Calculated properties

formula; symmetry; case; theory; remark; result
SrAu₂Al₂; -; thin film exposing the (100) face, thickness: approx. 9 Å, indexing: ordered cell, substitution: Ga for outermost Al; PBEsol; -; work function φ 3.8 eV
HfMoGe (001) surface; Pnma; 8.3-Å-thick slab; PBEsol; -; DOS near E_F (about ±0.2 eV) 0.589 states/eV per atom
ZrPtSe₂Te₂; P3̄m1; V_Pt (q = 0) center, 24-atom supercell; r²SCAN; -; DOS near E_F (about ±0.4 eV) 0.342 states/eV per atom
Sc₆ZnTe₂; P6̄2m; -; LDA; doubtful: it includes the strain energy of another functional's geometry; formation energy -0.7 eV per atom
MgHf₄Zr₅ (110) surface; P4/mmm; 8.9-Å-thick slab; PBEsol; -; DOS near E_F (about ±0.2 eV) 1.453 states/eV per atom
A15 Mo₃Sn; Pm3̄n; Al_Sn center, 1/8 substitution; PBEsol; -; ΔE_sub -1.1 eV
Na₃BrI₂ (110) surface; I4/mmm; 9.4-Å-thick slab; WC; doubtful: it includes the strain energy of another functional's geometry; surface energy 0.1 J m⁻²
MgSnO₂ (100) surface; Ama2; 14.5-Å-thick slab; PBEsol; -; IP 4.5 eV
Sr2Ir2CuSi3; Amm2; -; r²SCAN; -; DOS near E_F (about ±0.2 eV) 0.420 states/eV per atom
Cd₅ZnSTe₅; P3m1; In_Cd center (site 4 of 5), 1/15 substitution; r²SCAN+D3(BJ); doubtful: the moment doesn't fit the electron count, so bands are partly filled on this k-mesh; "total spin moment per cell 0.778 μB; maximum spin magnetic moment on a single atom 0.204 μB"
Rh4CuAl3; Pmmm; neutral Cu-on-Rh antisite (next to 4 Al and 4 Cu), 32-atom cell, from the pure elements; BEEF-vdW; doubtful: it includes the strain energy of another functional's geometry; ΔE_f 0.7 eV
PtSSe; C2/m; sheet, 4 layers; r²SCAN+D3(BJ); -; electron affinity 4.8 eV
rutile vanadium dioxide (110) surface; P4₂/mnm; 12.8-Å-thick slab; PBEsol; -; surface energy 0.4 J m⁻²
Ta₃Nb₅Pb; Imm2; -; OFR2; -; calculated band gap 0.0 eV
NaSnF2Cl; P21/m; (010) surface, 9.9 Å film; r²SCAN; -; electron affinity 1.7 eV
Sr₂NbO₄ (100) surface; I4/mmm; 10.0-Å-thick slab; HSEsol; -; DOS near E_F (about ±0.2 eV) 0.242 states/eV per atom
Pb₄SSe₂Te (001) surface; C2/m; 14.2-Å-thick slab; HSE06@PBE; -; IP 5.6 eV
Li₄CuNCl₂ (100) surface; Immm; 9.0-Å-thick slab; HISS; -; calculated direct band gap 1.062 eV
Ba3ScHf2O9; P-3m1; neutral Hf vacancy, 30-atom cell; optB86b-vdW; -; DOS near E_F (about ±0.4 eV) 0.966 states/eV per atom
WC-type ZrSe; P-6m2; -; PET-OMAD-S (machine-learned potential); -; "Hill-averaged shear modulus G_H 77.76 GPa; Young's modulus (Voigt–Reuss–Hill average) 191.9 GPa; elastic constant C11 182.1 GPa; elastic constant C12 64.89 GPa; elastic constant C13 91.48 GPa; elastic constant C33 240.9 GPa"
ordered In₀.₂₅Ga₀.₇₅S; R3m; Sn_Ga center (site 1 of 3), 1/12 substitution; r²SCAN+rVV10; doubtful: the moment doesn't fit the electron count, so bands are partly filled on this k-mesh; "total spin moment per cell 0.704 μB; maximum spin magnetic moment on a single atom 0.098 μB"
YPdAs; P4/nmm; Sb_As center, 1/8 substitution; r²SCAN; -; "cell length a 4.162 Å; c lattice constant 6.963 Å; average of the 9 shortest interatomic distances from the doping site 2.931 Å; relative change in volume per atom 1.969 %"
Pd₂CuSn; P4/mmm; V_Cu (q = 0) center, 32-atom supercell; r²SCAN; -; "mean radial displacement of the defect's first coordination shell (positive outward) -0.011 Å; displacement d_max of the most displaced host atom 0.083 Å"
Ni₂GaO₄; I4₁/amd; Cu_Ni center, 1/8 substitution; PBEsol; doubtful; ΔE_sub 0.7 eV